DFT results

crystal & case & method & remark & result \\
\hline
B-doped Cu(111) (one substitutional dopant, site 2.1 Å below the surface) & - & r2SCAN+rVV10 on rescaled rev-vdW-DF2 geometries & the same calculation in rev-vdW-DF2 missed its lab check on pure metals & substitutional impurity formation energy (μ_B set by gaseous BH3 minus 3/2 H2, μ_Cu by bulk solid Cu) 0.77 eV; solute segregation energy (zero at the corresponding site 4.1 Å deep, negative where this site is more stable) 0.01 eV \\
gaseous MoCp(NH2) & name: amido(cyclopentadienyl)molybdenum & PBE0-D3(BJ)//ωB97X-D3(BJ) & not checked against measurements & VIE 6.08 eV; adiabatic ionization energy (AIE) 5.91 eV; vertical EA 0.17 eV; adiabatic electron affinity 0.26 eV; vertical detachment energy of the anion 0.28 eV \\
dimer-reconstructed clean (100) surface of germanium, p(2×2) with buckled dimers & etch step NF3(g) → F (on 1 Ge) + NF2 (on 1 Ge) (NF3 breaking its N-F bond), lateral cell area of 1.28 nm² & transition-state theory on RPBE//r2SCAN+rVV10 & not checked against measurements & log10 r (r in s⁻¹ per free site) from the gas phase at 1 Torr, 25 °C -3.3; log10 r (r in s⁻¹ per free site) from the gas phase at 1 Torr, 250 °C -0.7; log10 r (r in s⁻¹ per free site) from the gas phase at 1 Torr, 600 °C 0.9 \\
diamond (Fd-3m) with N on 0.781% of the C sites (1.4×10²¹ cm⁻³) & periodic array of neutral dopants, at the undoped r2SCAN lattice, site symmetry 3m, no spin-orbit coupling & HSE06 on r2SCAN geometries & not checked against measurements & theoretical band gap Eg of the undoped host 5.295 eV \\
a-InGaZnO4 (cooled at 3 K/ps) with interstitial O & at a site where it rests at charge 0 as a peroxide ion, with O bonded to Ga at 1.93 Å, Ga at 1.94 Å, and O bonded to In at 2.25 Å, Zn at 2.38 Å, Fermi level at the conduction band minimum, against ½O2 & DD-PBE0 & a learned potential made the glass; not checked against measurements, and a related check on crystals missed; one site in one model & defect formation energy E^f[X^q] for q = 0 1.02 eV; defect formation energy E^f[X^q] for q = -2 -1.40 eV \\
(Zn, Ti)-codoped AlN in the rocksalt structure (16.7% and 16.7% of cation sites, respectively) & cell and ions relaxed to zero stress, single Al32Zn8Ti8N48 SQS cell & r2SCAN & the same calculation in r2SCAN+rVV10 missed its lab check & energy relative to the wurtzite-type (B4) structure 290.8 meV per formula unit \\
gas-phase dissociative attachment (e + TeH(NCO) → NCO + TeH⁻) & - & B2GP-PLYP-D3(BJ)//ωB97X-D3(BJ) & not checked against measurements & thermodynamic energy threshold E_thr at 0 K 0.56 eV \\
the reaction MoH* → Mo* + H* on Mo(111) & - & optB88-vdW//rev-vdW-DF2 & the same calculation in rev-vdW-DF2 missed its lab check & activation barrier relative to the adsorbed reactant 0.24 eV \\
the aqueous conversion of [NbOCl(OH)4]²⁻ (distorted octahedral, singlet) to [NbO2Cl(OH)2]²⁻ (trigonal bipyramidal, singlet) & balanced by liquid water & r2SCAN-D4/SMD//B3LYP-D4 with no outer waters & not checked against measurements & standard Gibbs energy difference (products − reactants) at 25 °C 10.8 kJ/mol \\
amorphous In-Ga-Zn oxide (In:Ga:Zn = 1:1:4) & In atom (bonded to 5 O; 3.83 Å from the defect) at an O vacancy holding two H (charge +2; as one H on metal and a hydroxyl; the missing O was bonded to 4 Zn; nearest metals Zn at 2.0 Å, Zn at 2.3 Å, Zn at 2.3 Å, Zn at 2.3 Å and Zn at 3.5 Å) & LAK on r2SCAN geometries & such values missed their lab check, which had only other elements; a learned potential made the glass & C_Q (e²qQ/h) of ¹¹⁵In 138 MHz \\
amorphous SiO2 with 4.1 OH per nm² & reaction O-H* + HfI4 → O-HfI3* + HI at a full inhibitor layer of (dimethylamino)trimethylsilane (bound by SiMe3(NMe2) + H* → SiC3H9* + C2H7N; 2.8 per nm²), less one molecule per cell,, 1.45 nm² cell & r2SCAN+rVV10 & one patch of a glass that a learned potential made; the slab has a lower form & length of the reacting H–I bond in the transition-state structure 1.77 Å; length of the reacting Hf–O bond in the transition-state structure 2.10 Å; length of the reacting O–H bond in the transition-state structure 1.43 Å; length of the reacting Hf–I bond in the transition-state structure 3.25 Å \\
the reaction Ru(EtCp)2(g) + 1/2 [AlH(CH3)2]3(g) → RuAl(s) + 1/2 Al(CH3)3(g) + 2 cyclo[C(CHCH3)CHCHCHCH](g) + H2(g) + 3/2 CH4(g) & - & rev-vdW-DF2 & this method missed its lab check, putting depositions too far uphill & reaction energy (electronic) 0.80 eV; free energy of reaction, ΔGr, at 200 °C and a partial pressure of 1 bar for each gas -1.89 eV; free energy of reaction, ΔGr, at 300 °C and a partial pressure of 1 bar for each gas -2.40 eV; free energy of reaction, ΔGr, at 400 °C and a partial pressure of 1 bar for each gas -2.90 eV \\
Si dangling bond (backed by two Si and one O) near the interface of SiO2 on Si(001) under 1.5% biaxial tension & 0.7 Å into the Si from interface 2, total charge 0, reaction: Si• + H2 → Si-H + H & HISS & one path at one site in one model; the released atom ends up bonded, not free; the same calculation in HSE06 missed its lab check & energy of the initial state with respect to the neutral dangling bond plus free H2 0.53 eV; apparent reaction barrier measured from the isolated neutral dangling bond and gaseous H2 1.20 eV; asymptotic reaction energy (separated reactants to separated products) 1.09 eV \\
RhF adsorbed on Rh(111) & - & rev-vdW-DF2 & - & net adsorbate charge (Bader partitioning of the electron density) -0.14 e; ΔΦ (after minus before adsorption) at one adsorbate per 1.01 nm² 0.67 eV; largest harmonic frequency of the adsorbed species 596 cm⁻¹ \\
amorphous Al2O3 on an amorphous In3GaZn2O8 substrate & Ga atom (bonded to 4 O at 1.81 to 1.90 Å; 4.3 Å into the amorphous In3GaZn2O8 from the interface) in a stack & PBEsol ΔSCF on HSE06 geometries & atoms' shifts narrowly missed their lab check; one small model of the interface & ΔEB(Ga 2p) referenced to the average line position inside the a-In3GaZn2O8 layer 0.18 eV; initial-state Ga 2p CLS (vs. a-In3GaZn2O8 interior average) 0.17 eV; Ga 2p binding-energy shift due to final-state effects (reference: average line inside the amorphous In3GaZn2O8 film) 0.01 eV \\
amorphous In-Zn oxide (In:Zn = 1:2) & Zn atom (neighbours O at 1.90, 1.93, 1.99 and 2.14 Å; H at 1.70 Å; nearest metal Zn at 3.02 Å; 1.7 Å from the defect) at interstitial H (charge 0; as H on metal; nearest metals Zn at 1.7 Å, In at 2.0 Å, Zn at 2.3 Å, In at 2.8 Å and In at 2.9 Å) & LAK on r2SCAN geometries & a learned potential made the glass; the structure isn't a minimum in HSE06; the isotropic part lacks core polarization; this form is never the stable one in HSE06 & Fermi contact term a_iso for ⁶⁷Zn -49.8 MHz; smallest-magnitude principal value of the ⁶⁷Zn hyperfine tensor -32.5 MHz; intermediate-magnitude principal value of the ⁶⁷Zn hyperfine tensor -49.5 MHz; largest-magnitude principal value of the ⁶⁷Zn hyperfine tensor -67.5 MHz \\
aqueous C2F3O2⁻ & singlet; ligand, in any protonation state: trifluoroacetate & ωB97M-V/SMD//B3LYP-D4 with 12 explicit outer waters & - & mean net charge of the outer water shell from IAO population analysis -0.24 e \\
F adatom on the Ir(211) surface with an initial H areal density of 5.5 nm⁻² & simulation cell of 1.09 nm² in the surface plane & RPBE//rev-vdW-DF2 & the same calculation in rev-vdW-DF2 missed its lab check on clean surfaces & energy of adsorption (negative = exothermic) -3.15 eV; adsorption energy relative to that on the clean surface (positive = destabilized) 0.64 eV \\
amorphous Si3N4 with 4.3 NH2 and 4.3 NH per nm² & reaction [C5H7O2]* + Hf(NO3)4 → NO3* + [C5H7O2]Hf(NO3)3 at a full inhibitor layer of acetylacetone (enol) (bound by Hacac + NH2* → C5H7O2* + NH3; 3.4 per nm²), less one molecule per cell,, 1.16 nm² cell & rev-vdW-DF2//r2SCAN+rVV10 & not checked against measurements; its edge-sharing tetrahedra may be unusually reactive; one patch of a glass that a learned potential made; the slab has a lower form & ΔEr for forming the adsorbed products from the non-interacting reactants -1.37 eV \\
amorphous InGaO_x (In/Ga = 3/1) & In atom (with a share of the trapped electrons; neighbours O at 2.05, 2.19, 2.28 and 2.57 Å; nearest metal Ga at 2.56 Å; 3.24 Å from the defect) at interstitial H (charge -1; as a hydroxyl; nearest metals In at 2.7 Å, In at 2.7 Å, In at 2.7 Å, Ga at 2.8 Å and In at 3.2 Å) & HSE06 on r2SCAN geometries & such values missed their lab check, which had only other elements; a learned potential made the glass; metals trap two of the electrons, and in HSE06 such forms are almost never as stable as charge +1; includes a lasting rearrangement of the glass & C_Q (e²qQ/h) of ¹¹⁵In -548 MHz; quadrupolar asymmetry parameter ηQ 0.22 \\
amorphous indium gallium zinc oxide with an atomic ratio of In:Ga:Zn = 3:1:2 & O atom (bonded to 1 In, 1 Ga and 2 Zn at 1.86 to 2.42 Å), quenched sample no. 5, free of defects & r2SCAN with semicore states & such values missed their lab check; a learned potential made the glass & ¹⁷O quadrupole coupling C_Q (eQV_zz/h) 3.73 MHz \\
H/Si0.5Ge0.5(100)-(2×1) with two H per dimer, one on each atom & O atom (bonded to O, and to Si of the surface; one of 2 alike) of intact adsorbed O3, 0.82 nm⁻² coverage & r2SCAN on r2SCAN+rVV10 geometries & one random arrangement of the alloy; at best metastable, as a reacted form is lower; a bond of the surface opens & ground-state q_Bader(O) -0.81 e \\
amorphous HfO2 with 6.7 OH per nm² & reaction O-H* + Hf(OtBu)4 → O-Hf(OtBu)3* + tBuOH (Hf(OtBu)4 = tetrakis(tert-butoxo)hafnium) at a full inhibitor layer of aniline (bound by aniline + OH* → C6H6N* + H2O; 4.2 per nm²), 1.19 nm² cell & HSE06-D3(BJ)//r2SCAN+rVV10 & not checked against measurements; a surface atom is drawn up, over an unknown barrier; an unconfirmed saddle; one patch of a glass that a learned potential made & ETS − E(separated reactants) 1.58 eV; ETS(inhibited) − ETS(uninhibited), each at its best site 3.71 eV \\
Zn(OH)(H2O)2-OZn(OH)(H2O)2 dissolved in water & before any attack on the bond shown by the dash, its lowest tautomer has a proton moved & B3LYP-D4/C-PCM & - & zinc–oxygen separation along the bond to the leaving group 2.000 Å \\